Simulation summary

Ti2Rh2SbAs (space group Pm, No. 6), Ti-site vacancy, site 1b, x/a = 0.63, y/b = 0.5, z/c = 0.88 by DD-RSH-CAM (remark: further charges may be stable) → transition level above valence band (-2/-3) 0.43 eV, transition level below conduction band (-2/-3) 0.93 eV, transition level above valence band (-3/-4) 0.48 eV, transition level below conduction band (-3/-4) 0.88 eV
CdGaON (space group Pca2_1, No. 29), N-site vacancy by DD-RSH-CAM → transition level above valence band (+3/+1) 1.11 eV, transition level below conduction band (+3/+1) 0.97 eV
Ca3Ga2Si3O12 (space group Ia-3d), (110) surface, ending in half a plane of Ga2O2 over O, 2 O, CaSi, 2 O, CaSi, 2 O, CaSi, 2 O, O, Ga2O2 and O by r2SCAN meta-GGA → filled surface states above valence top 0.96 eV, empty surface states below conduction bottom 0.57 eV, tensile surface stress averaged over directions 0.3 N/m
YRh4ZnIn2 (space group P4/mmm, No. 123), (100)-oriented surface, YRh2In-terminated, with Rh2ZnIn beneath by r2SCAN meta-GGA → work function 3.89 eV
titanium silicon carbide (space group P6_3/mmc, No. 194), (10-12)-oriented surface, terminated by a half-occupied layer of Si2C2, with Ti beneath by r2SCAN meta-GGA → outer atoms move out from slab middle (Si) -0.23 Å, outer atoms move out from slab middle (C) -0.23 Å
YAgSn2S4 (space group P2/m, No. 10), (100)-oriented surface, terminated by a half-occupied layer of AgSn, with 2 S beneath, from the bulk band edges by r2SCAN meta-GGA → electron affinity 3.15 eV
Zn4Se3S (space group R3m, No. 160), (10-116)-oriented surface, Zn4Se3S-terminated, with Zn4Se3S beneath, from the bulk band edges by HSE06 hybrid DFT → ionization potential 6.29 eV
AlB2-type yttrium diboride, phosphorus dissolved at low concentration by r2SCAN meta-GGA (remark: it replaces B) → heat of solution at saturation 1.40 eV, change of volume 5.2 Å³ per solute atom, strongest binding with a neighbouring vacancy 0.22 eV
BiGaTeO6 (space group P312, No. 149), (10-10)-oriented surface, Ga-terminated, with 2 O beneath, from the bulk band edges by r2SCAN meta-GGA → electron affinity 3.85 eV
BiInS (space group C2/m, No. 12) by r2SCAN+rVV10 → energy of formation -0.43 eV per atom
orthorhombic antimony selenide (space group Pnma, No. 62), Sn-for-Sb substitution, 4c site (0.36, 0.25, 0.96) by r2SCAN+rVV10 with HSE06 band edges (remark: further charges may be stable) → zero phonon line (electron capture at charge 0) 1.02 eV, relaxation energy (electron capture at charge 0) 0.34 eV, mean phonon energy (electron capture at charge 0) 15 meV, lower bound on the Huang Rhys factor (electron capture at charge 0) 22.2, classical barrier to nonradiative capture (electron capture at charge 0) 0.34 eV, emission peak if radiative (electron capture at charge 0) 0.68 eV
Ba2YAlSe5 (space group P-1), Cr on Y's site, in the growth that favours it most by r2SCAN+rVV10 with HSE06 band edges (remark: further charges may be stable) → formation energy with Fermi level at valence band top (charge +2) 0.83 eV, formation energy with Fermi level at valence band top (charge +1) 0.47 eV, formation energy with Fermi level at valence band top (charge 0) 0.66 eV, formation energy with Fermi level at valence band top (charge -1) 2.41 eV, formation energy with Fermi level at valence band top (charge -2) 5.06 eV
orthorhombic yttrium molybdate (space group Pbcn, No. 60), (100)-oriented surface, O-terminated, with O and MoO beneath by r2SCAN meta-GGA → surface energy 0.39 J/m²
SnO (space group P4/nmm), S migration by the interstitial mechanism, tetragonal, charge 0 by HSE06 hybrid DFT → migration barrier (within the (0 0 1) plane) 1.18 eV
Sr2RuGa (space group R3m) by r2SCAN+rVV10 → volume 32.2 Å³ per atom
Sc2HfP3 (space group C2/m, No. 12), (010)-oriented surface, Sc2P2-terminated, with ScHfP2 beneath and, on the other side, ScHfP2-terminated, with ScHfP2 beneath by r2SCAN meta-GGA → mean surface energy 1.71 J/m², mean tensile surface stress averaged over directions 1.3 N/m
W2SeS3 (space group Pm, No. 6), N-for-Se substitution, in the growth limit that most favours this defect by r2SCAN+rVV10 with HSE06 band edges → formation energy with Fermi level at valence band top (charge 0) 1.43 eV, formation energy with Fermi level at valence band top (charge -1) 1.52 eV
Ca2LaZn4Si4 (space group Immm, No. 71), neutral Zn-site vacancy, 4j site at (0.5, 0, 0.25), Zn-rich conditions by r2SCAN meta-GGA → unrelaxed formation energy 1.13 eV
AlWO4 (space group C2/m), Cl on O's site, site 4i at 0.1 0 0.8 by r2SCAN with HSE06 band edges (remark: further charges may be stable) → zero phonon line (hole capture at charge 0) 1.52 eV, relaxation energy (hole capture at charge 0) 0.68 eV, mean phonon energy (hole capture at charge 0) 85 meV, lower bound on the Huang Rhys factor (hole capture at charge 0) 8.0, classical barrier to nonradiative capture (hole capture at charge 0) 0.26 eV, emission peak if radiative (hole capture at charge 0) 0.84 eV
Ag3Sn (space group Imm2, No. 44), (101)-oriented surface, AgSn-terminated, with 2 Ag beneath by r2SCAN meta-GGA → work function 4.43 eV
potassium lanthanum sulfide (space group R-3m, No. 166), F-for-S substitution by r2SCAN+rVV10 with HSE06 band edges → transition level above valence band (+1/0) 3.42 eV, transition level below conduction band (+1/0) 0.07 eV
alpha-alumina, defect pair of a Cl-for-O substitution and a Ga-for-Al substitution by HSE06 hybrid DFT → transition level above valence band (+2/+1) 0.03 eV, transition level below conduction band (+2/+1) 8.08 eV, transition level above valence band (+1/-1) 6.61 eV, transition level below conduction band (+1/-1) 1.49 eV
Mo3P (space group I-42m), (110) surface, ending in Mo over 2 Mo by r2SCAN meta-GGA → surface energy 1.79 J/m²
cubic zirconium oxysulfide, neutral S-site vacancy, S-rich chemical potentials by r2SCAN meta-GGA → unrelaxed formation energy 4.03 eV, change of net moment 0.0 μB